Computed values

Formula  Symmetry  System  Functional  Remark  Result
zinc blende AlN with Ca on 8.33% of the cation sites and Hf on 8.33% of the cation sites  -  stress-free, one quasi-random Al40Ca4Hf4N48 cell  r2SCAN+rVV10  the same calculation in HSE06 missed its lab check  computed band gap (counting any defect levels) 2.37 eV
reaction Co(CH2CHCH2)(CO)3* → Co(CH2CHCH2)(CO)2* + CO* on Co/Si-terminated CoSi(100) precovered with 3.8 CO per nm²  -  periodic surface cell of 1.56 square nanometres  harmonic transition-state theory on rev-vdW-DF2  this method missed its lab check on clean surfaces' barriers; an adsorbed state may be short-lived; the barrier may be too high, as the path starts above the reactants' lowest state; an earlier saddle may be higher  log10 of the backward rate constant in s⁻¹ (300 °C, per site at unit coverages) -7.8
gaseous InMeF(dmp)  -  name: (3-dimethylaminopropyl)fluoro(methyl)indium  ωB97M-V//ωB97X-D3(BJ)  -  change in the cation's energy on relaxing from the neutral's geometry -1.03 eV
corundum-type Ga₂O₃  -  As at the O position, charge -1, defect conc. 1E20 cm-3, w/o free-carrier scattering  r2SCAN + T-matrix and Boltzmann transport  this method missed its lab check on dopants that give free carriers; the defect's scattering is probably a little low  lattice thermal conductivity at 300 K (perpendicular to c) 11.1 W/(m K); lattice thermal conductivity at 300 K (along c) 12.0 W/(m K)
dissociation of SiOC(CH₃)(CHC(CH₃)(O))* into acac* and Si* on Ni(111)  -  acac: acetylacetonate  optB88-vdW//rev-vdW-DF2  not checked against measurements  reaction energy (each species adsorbed separately) 0.34 eV
the gas-phase reaction AlH2(nPr) → AlH + C3H8  -  -  transition-state theory on ωB97M(2)//PBE0-D3(BJ)  not checked against measurements  log10 of the high-pressure rate constant in s⁻¹ (200 °C) -16.1; log10 of the high-pressure rate constant in s⁻¹ (300 °C) -11.1; log10 of the high-pressure rate constant in s⁻¹ (400 °C) -7.5
TiH₂ + O⁻ channel of DEA to gaseous Ti(O)H₂  -  -  CCSD(T)//ωB97X-D3(BJ)  not checked against measurements; some of this molecule's thresholds have a large triples correction  thermochemical threshold energy at 0 K 5.91 eV
pristine (0001) facet of α-phase Al₂O₃  -  Cl atom (in Cl4Mo; bonded to Mo; one of 2 alike) of the adsorbed product of the step MoCl5 → MoCl4* + Cl*, adsorbate coverage of 0.73 per nm²  PBEsol ΔSCF on r2SCAN+rVV10 geometries  not checked against measurements; the product may have lower forms  core-level Cl 2p3/2 binding-energy shift (relative to Cl bonded to H in gaseous HCl) -4.15 eV
single platinum atom on the (111) face of aluminum  -  -  r2SCAN+rVV10  this method missed its lab check on barriers  hopping diffusion barrier in the easiest direction 0.097 eV; barrier for exchange with a surface atom 0.547 eV
dried a-SiO₂ substrate with strained Si exposed at the surface and free OH at 1.4 groups/nm²  -  reaction PCl3 → PCl2* + Cl* (opening one of the surface's Si-O bonds), 1.45 nm² periodic slab model  r2SCAN+rVV10  one patch of a glass that a learned potential made; the slab has a lower form  Bader charge of the reacting O atom at the transition state -1.52 e; Bader charge of the reacting Si atom at the transition state 3.22 e; Bader charge of the reacting P atom at the transition state 1.62 e; Bader charge of the reacting Cl atom at the transition state -0.55 e
Si(100)-(2×1), with one I on each dimer atom  -  etch step (*Si)2(*SiI)SiI + HI(g) → (*Si)(*SiI)SiI2 + *SiH (HI breaking the Si-Si back bond), 1.18 nm² cell  HSE06-D3(BJ)//r2SCAN+rVV10  not checked against measurements; includes the strain of a crowded layer  adsorption energy before reaction (negative if bound) -0.30 eV; reaction energy (from the separated reactants to the product) 1.08 eV
gas-phase dissociative electron attachment e⁻ + GaMe3(AsH3) → GaMe3⁻ + AsH3  -  -  B2GP-PLYP-D3(BJ)//ωB97X-D3(BJ)  not checked against measurements  thermochemical threshold energy at 0 K 0.48 eV
the gas-phase dissociative ionization e⁻ + GeF4(NMe3) → GeF4⁺ + NMe3 + 2 e⁻  -  -  ωB97M-V//ωB97X-D3(BJ)  not checked against measurements  thermochemical threshold energy at 0 K 15.69 eV
O vacancy in the vicinity of the a-In₃GaZn₂O₈/a-Al₂O₃ interface  -  2.3 Å from interface 1 in a-In₃GaZn₂O₈, coordinated by 2 Ga and 1 Zn  TASK  one site in one model; shallow levels aren't counted; includes a wider rearrangement of the stack; a lower structure may be missing  stable charge across the gap of amorphous In3GaZn2O8 2 e
beta-Si₃N₄  P6₃/m  C at the N position, N site type: 3 × Si at mean 1.73 Å, spin polarization 0 μB at q = +1 and 1 μB at q = 0  HSE  such energies were too low in their lab check  vertical emission energy if radiative (electron capture at charge +1) 1.15 eV; vertical photoionization energy (hole release from charge +1) 4.62 eV
9R Li  R3̄m  (101̄0)-oriented single crystal, current direction [1̄21̄0], completely diffuse boundary scattering at the surfaces  r2SCAN + a Boltzmann size-effect model  not checked against measurements  square-wire resistivity at 295 K (5 nm wide) 27.2 μΩ cm; square-wire resistivity at 295 K (10 nm wide) 18.5 μΩ cm; square-wire resistivity at 295 K (20 nm wide) 13.9 μΩ cm